Simulation summary

Crystal & Space group & Case & Theory & Remark & Result \\
\hline
CuO$_{3}$Si & Pmma & point defect $\mathrm{Nb_{Si}}$, 25% Nb & PBEsol+SOC & not the ground state & net spin magnetisation per cell 2.993 μB; largest local magnetic moment (spin contribution) 0.495 μB; highest atom-resolved orbital moment m$_{L}$ in absolute value 0.046 μB \\
CdIn$_{4}$O$_{8}$Zn & R3m & neutral point defect $\mathrm{V_{In}}$ (6-fold site), 28-atom cell & r2SCAN meta-GGA & - & net spin magnetisation per cell 3 μB; largest local magnetic moment (spin contribution) 0.762 μB \\